Simulation summary

formula & symmetry & case & theory & remark & result \\
\hline
4H-silicon carbide & P6₃mc & manganese substituting for silicon (Mn_Si), 4H polytype, quasi-cubic Si site, q = -1, spin moment 4 μ_B, defect density 1e20 cm⁻³, without phonon-carrier scattering, isotropic average & HSE06 (partly with r2SCAN force constants) + T-matrix and Boltzmann transport & the same calculation in r2SCAN missed its lab check on dopants that give free carriers; the defect's scattering is probably a little low; leaves out scattering by the defect's spin or reorientation; rough, as its electronic state depends on the k-points & lattice thermal conductivity at 300 K (with only the defect's force-constant change) 208 W/(m K) \\
indium gallium zinc oxide & R3m & bromine substituting for oxygen (Br_O), 1 × 10²⁰ cm⁻³ defects of charge +1 on oxygen sites surrounded by 1 Ga and 3 Zn, ordered structural model, phonon scattering by carriers ignored & r2SCAN + T-matrix and Boltzmann transport & this method missed its lab check on dopants that give free carriers; the defect's scattering is probably a little low; the real, disordered material conducts heat much less well & lattice thermal conductivity at 300 K (perpendicular to c) 20.3 W/(m K); lattice thermal conductivity at 300 K (along c) 14.5 W/(m K) \\